Simulation summary

r2SCAN+rVV10 with HSE06 band edges predicts that ZrSeS on HfSSe has a conduction band step from HfSSe to ZrSeS of -0.070 eV.
r2SCAN+rVV10 with HSE06 band edges gives a MoSeTe/W₀.₅Mo₀.₅S₂ heterobilayer a conduction band step from W0.5Mo0.5S2 to MoSeTe of 0.555 eV.
r2SCAN+rVV10 with HSE06 band edges gives a SbI₃/MoTe₂ heterobilayer a conduction band step from MoTe₂ to SbI₃ of -0.307 eV.
r2SCAN+rVV10 with HSE06 band edges gives PtTeSe on WS2 a conduction band step from WS₂ to PtTeSe of -0.706 eV.
r2SCAN+rVV10 with HSE06 band edges predicts that a PdSe₂/WSe₂ heterobilayer has a conduction band step from WSe₂ to PdSe₂ of -0.154 eV.
r2SCAN+rVV10 with HSE06 band edges predicts that MoSeTe on SnS2 (remark: unreliable, as it has next to no gap) has a conduction band step from SnS₂ to MoSeTe of 1.392 eV.
r2SCAN+rVV10 with HSE06 band edges predicts that MoSe2 on ZrS2 has a conduction band step from ZrS₂ to MoSe₂ of 1.131 eV.
r2SCAN+rVV10 with HSE06 band edges gives a W₀.₅Mo₀.₅S₂/ZrSe₂ heterobilayer a conduction band step from ZrSe2 to W0.5Mo0.5S2 of 0.896 eV.
r2SCAN+rVV10 with HSE06 band edges predicts that a MoSTe/MoSeS heterobilayer has a conduction band step from MoSeS to MoSTe of 0.989 eV.
r2SCAN+rVV10 with HSE06 band edges gives a BiOBr/SnS₂ heterobilayer a conduction band step from SnS₂ to BiOBr of 0.058 eV.
r2SCAN+rVV10 with HSE06 band edges gives a SnS/CdI₂ heterobilayer a conduction band step from CdI₂ to SnS of 0.613 eV.
r2SCAN+rVV10 with HSE06 band edges predicts that a SnSe₂/GeI₂ heterobilayer has a conduction band step from GeI₂ to SnSe₂ of -1.423 eV.
r2SCAN+rVV10 with HSE06 band edges predicts that a MoTe₂/MoSeTe heterobilayer has a conduction band step from MoSeTe to MoTe₂ of -0.277 eV.
r2SCAN+rVV10 with HSE06 band edges predicts that a ZrSeS/W₀.₂₅Mo₀.₇₅Se₂ heterobilayer has a conduction band step from W0.25Mo0.75Se2 to ZrSeS of -1.064 eV.
r2SCAN+rVV10 with HSE06 band edges predicts that a WSeS/SnS heterobilayer has a conduction band step from SnS to WSeS of -0.946 eV.
r2SCAN+rVV10 with HSE06 band edges predicts that a WSe₂/MoSSe heterobilayer has a conduction band step from MoSSe to WSe₂ of 0.122 eV.